Calculated properties

crystal & symmetry & case & method & remark & result \\
\hline
[WO$_3$(C$_2$H$_4$NO$_2$)(OH)]²⁻(aq) & - & distorted octahedral, singlet, ligand bound by 1 amine N and 1 carboxyl O; ligand, in any protonation state: glycinate & B3LYP-D4/C-PCM with no outer waters & - & distance from the W center to the coordinated carboxyl oxygen 2.256 Å; distance from the W center to the coordinated amine nitrogen 2.388 Å; shortest bond length from W to oxo 1.776 Å; longest bond length from W to oxo 1.795 Å; tungsten–hydroxide bond length 2.075 Å \\
decomposition of adsorbed Al(CH$_3$CH(CH$_3$)O)(C$_2$H$_5$) to adsorbed Al(C$_2$H$_5$) and CH$_3$CH(CH$_3$)O on aluminum-terminated Al$_3$Ti(110) & - & - & RPBE//rev-vdW-DF2 & the saddle has no imaginary mode on a rigid slab & E$_{TS}$ − E$_{IS}$, with the adsorbed reactant as initial state 0.57 eV \\
gas-phase reaction MoO2(NMe2)2 → MoO2(NMe2) + NMe2 & - & - & ωB97M-V//PBE0-D3(BJ) & not checked against measurements & reaction enthalpy for bond cleavage at 298 K 317.4 kJ mol⁻¹; Gibbs energy change on reaction at 298 K and 1 bar 258 kJ mol⁻¹; Gibbs energy change on reaction at 500 K and 1 bar 217 kJ mol⁻¹; Gibbs energy change on reaction at 700 K and 1 bar 177 kJ mol⁻¹ \\
model SiOCH: methylated a-SiO$_2$, 2.8 Si-CH$_3$ nm⁻², 1.4 OH nm⁻² & - & reaction O-H* + APTES → O-Si(OEt)2(C3H8N)* + EtOH (APTES = (3-aminopropyl)triethoxysilane), 1.45 nm² cell & r2SCAN+rVV10 & one patch of a glass that a learned potential made; the slab may have a lower form & bond distance of the new Si-O bond in the final state 1.63 Å \\
amorphous oxide of Ga and Zn in the atomic ratio 1:1 & - & Zn atom (neighbours O at 1.93, 2.01, 2.05 and 2.06 Å; H at 1.73 Å; nearest metal Zn at 2.97 Å; 1.73 Å from the defect) at interstitial H (charge 0; as H on metal; nearest metals Zn at 1.7 Å, Zn at 2.0 Å, Ga at 3.0 Å, Ga at 3.1 Å and Ga at 3.1 Å) & HSE06 on r2SCAN geometries & a learned potential made the glass; the isotropic part lacks core polarization; this form is never the stable one in HSE06 & Fermi contact term a$_{iso}$ for ⁶⁷Zn -9.2 MHz; principal value of A(⁶⁷Zn) with the smallest magnitude -10.7 MHz; ⁶⁷Zn hyperfine principal value (intermediate in magnitude) 11.8 MHz; largest-magnitude principal value of the ⁶⁷Zn hyperfine tensor -28.6 MHz \\
amorphous InGaZnO4 & - & O atom (bonded to 2 In and 2 Ga at 1.96 to 2.17 Å), defect-free, quenched sample 7 & LAK on r2SCAN geometries & such values missed their lab check; a learned potential made the glass & ¹⁷O C_Q 1.28 MHz \\
Si substituting for Co at the coincidence interface of B20 CoSi(001) with Ta-terminated WC-type TaN(0001) & - & one antisite atom per 1.54 nm², matched at 8:21 surface cells, rotated by 0°, TaN strained by -0.5% and -1.5% & RPBE & not checked against measurements; an idealized interface, with no sites tried inside the TaN; the interface was relaxed in a higher electronic state & segregation energy at the most stable site, relative to a substitutional site in bulk CoSi (negative = favorable segregation) -1.89 eV \\
Ti(CH$_2$)Cl$_3$(ads) → TiCl$_3$(ads) + CH$_2$(ads) on C49-TiSi$_2$(021) (Si termination, a < c < b) & - & - & harmonic transition-state theory on RPBE//rev-vdW-DF2 & the surface itself rearranges & base-10 logarithm of the per-site reverse rate constant in s⁻¹ at 300 °C and unit coverages 11.0 \\
CsCl-type OsSi & - & - & r2SCAN + SOC & not checked against measurements & spin-summed Fermi surface area 13.7 Å⁻²; ⟨v$_F$⟩ 10.5 ×10⁵ m/s; g(E$_F$), electronic density of states per atom at the Fermi level 0.118 states/(eV atom) \\
clean InP(110) & - & Ga atom (in C2H6Ga; bonded to 2 C, and to P of the surface) of reacted GaMe3 (split into C2H6Ga (on P) and CH3 (on In)), coverage 0.68 per nm² & PBEsol ΔSCF on r2SCAN+rVV10 geometries & not checked against measurements; other products may be lower & Ga 2p3/2 binding energy shift relative to Ga bonded to 3 C in gas-phase trimethylgallium -0.86 eV \\
the reaction NbF5(g) + 13/2 SiH2I2(g) → NbSi2(s) + 5/4 SiF4(g) + 13/4 SiI4(g) + 13/2 H2(g) & - & - & RPBE//rev-vdW-DF2 & this method missed its lab check, putting depositions too far uphill & electronic energy change of the reaction, ΔE -2.32 eV; Δ$_r$G at 200 °C, p$_i$ = 1 bar for every gas -3.43 eV; Δ$_r$G at 300 °C, p$_i$ = 1 bar for every gas -3.63 eV; Δ$_r$G at 400 °C, p$_i$ = 1 bar for every gas -3.84 eV \\
GaMg & No. 88 & r2SCAN structure & r2SCAN meta-GGA & - & (ρ₀λ)_a, constant mean free path 14.3 ×10⁻¹⁶ Ω m²; ρ₀λ product along c (constant mean free path approximation) 24.0 ×10⁻¹⁶ Ω m²; ρλ (constant λ, from direction-averaged σ) 16.6 ×10⁻¹⁶ Ω m² \\